{"formula": "tetragonal Y₂Zn₂AsSbO₂", "sg": "P4mm", "xc": "HSE06", "calculated minimum direct band gap [eV]": 1.306}
{"formula": "orthorhombic GaAl₂Sb₃", "sg": "C222₁", "xc": "CAM-B3LYP", "calculated minimum direct band gap [eV]": 3.792}